Calculated properties

1. (111)-oriented cubic NaTh3 surface [Pm-3m], film 8.6 angstroms in thickness: r2SCAN meta-GGA D(E) averaged from about 0.2 eV below to about 0.2 eV above EF 1.764 states/eV per atom
2. (100)-oriented monoclinic Rh2CoNi2Al5 surface [C2/m], film 17.6 angstroms in thickness: PW91 D(E) averaged from about 0.2 eV below to about 0.2 eV above EF 0.466 states/eV per atom